With r²SCAN+rVV10, we obtain for the etch step (*NH)2(*O)SiF + HF(g) + H2O(g) → (*NH)2SiF2 + *OH + H2O(g) (HF breaking the Si-O back bond, with H2O as the proton's relay) on amorphous Si2N2O with 1.7 NH2, 3.4 OH and 3.4 NH per nm² (at the Si that starts bonded to F at 1.59, O at 1.64, N at 1.69 and N at 1.71 Å, whose 1.64 Å bond breaks, 1.18 nm² cell) (remark: one patch of a glass that a learned potential made; one site of one small amorphous model; the surface is metastable, as it has a lower form) a Hirshfeld charge of the reacting F atom (at the transition state) of -0.12 e.